Computed values

Compound	Symmetry	Functional	Remark	Total (electronic + ionic) dielectric constant
Sr10N4SeS3	P1, No. 1	PBEsol	doubtful	18
ordered Sc0.6In0.4N	Immm, No. 71	r2SCAN	-	43